{"compound": "CrFeB8 (chromium iron boride)", "space_group": "P2/m", "method": "DFT (PBE)", "D(E) averaged from about 0.2 eV below to about 0.2 eV above E_F [states/eV per atom]": 0.182}